First-principles data

FePdCo2 (P4/mmm) / EAM (force field) (remark: without LO-TO splitting) / highest optical phonon frequency at Γ: 268 cm⁻¹
FeMnB₈ (P2/m) / SevenNet-l3i5 (machine-learned potential) / K0: 246 GPa
Al₃P₂As (Imm2), ε_[001] = -2.25%, uniaxial / GGA-PBEsol / a-axis length: 3.948 angstrom / unit-cell parameter b: 11.84 angstrom / c: 5.413 angstrom / density ρ: 2.858 g/cm3 / mean nearest-neighbor separation: 2.376 angstrom / smallest first-neighbour distance of phosphorus: 2.364 angstrom
ordered SnS₀.₆Se₁.₄ (P3m1), (0001) in-plane biaxial strain of +1.5% / SevenNet-0+D3(BJ) (machine-learned potential) (remark: doubtful: it relaxed to a cell whose proportions differ from the given one's by over 8%) / energy difference ΔE with respect to the unstrained lattice: 3.340 meV per atom / mean in-plane stress (negative in compression): 1.471 GPa
ordered In₀.₄Ga₀.₂Al₀.₄Sb (Cm), (001) in-plane biaxial strain of -3% / r²SCAN / electron effective mass m*: 0.15 m0
Pb₂TiSnO₆ (Pmm2), (010) in-plane biaxial strain of +1.5% / MACE-MPA-0 (machine-learned potential) / average volume per atom: 14.0 Å3/atom
hexagonal LaBr₃ (P6₃/m), (0001) in-plane biaxial strain of +1.2% / vdW-DF2 / energy difference ΔE with respect to the unstrained lattice: 0.746 meV per atom / mean in-plane stress (negative in compression): 0.280 GPa
Ag₃Au₃Sn₂ (R3m) / GGA-PBEsol / average volume per atom: 18.5 Å3/atom